Computed values

| Crystal | System | Method | Remark | Shortest O–Al bond length [angstrom] | O-Al bond length (max) [angstrom] | Distance from surface O to the bonded Si atom of the adsorbate [angstrom] |
|---|---|---|---|---|---|---|
| hydroxylated α-Al2O3(0001), with 15.3 bridging OH per nm² | surface O atom (bonded to 2 Al, and to Si of the adsorbate; level with the adsorbate-free surface's top heavy atom; one of 2 alike) beside the adsorbed product of the step O-H* + O-SiH(NMe2)2* → (O)2SiH(NMe2)* + HNMe2 (earlier: SiH(NMe2)3 binds at O-H and loses NMe2 as HNMe2), coverage 0.73 per nm² | r2SCAN+rVV10 | the product may have lower forms | 1.83 | 2.01 | 1.63 |